Within WC, Cu2SiO4 (space group I-42d) (+1.6% biaxial strain in the (001) plane, other dimensions held) is found to have a mean density of states in a window of roughly ±0.4 eV centred on E_F of 0.896 states/eV per atom, a spin polarization around the Fermi energy of -21.14 % and a maximum local spin moment of 0.290 μ_B. Within SCAN, trigonal Zn2Al2Se3Te2 (space group P-3m1, No. 164) is found to have a theoretical band-gap energy of 0.94 eV. tetragonal ordered LaRuGe0.5Si0.5 (space group P4mm, No. 99) (at p = 8 GPa) was studied in HSE06 (remark: without LO-TO splitting), where its top zone-centre optical mode equals 373 cm⁻¹. Within r2SCAN, CaY2SnN (space group P4/mmm) is found to have a mean density of states in a window of roughly ±0.2 eV centred on E_F of 0.396 states/eV per atom, a free-carrier plasma energy averaged over all directions of 3.288 eV, an ω_p (basal plane) of 3.272 eV, a ħω_p,c of 3.320 eV, a directionally averaged resistivity–mean free path product of 22.39 10⁻¹⁶ Ω m² and a product of resistivity and electron mean free path in the ab plane of 21.98 10⁻¹⁶ Ω m².